| crystal | symmetry | system | method | result |
|---|---|---|---|---|
| CSi7 | Cm, No. 8 | boron on the carbon site (site 1 of 2), 25% B doping | r2SCAN | unit-cell parameter a 13.71 Å; b 3.623 Å; lattice constant c 12.64 Å; ⟨d_NN⟩ (dopant site, 4-fold coordination) 2.090 Å; relative variation of the volume per atom 0.735 % |
| AgF6Re | R-3, No. 148 | - | r2SCAN | unit-cell parameter a 5.259 Å; lattice constant c 15.14 Å |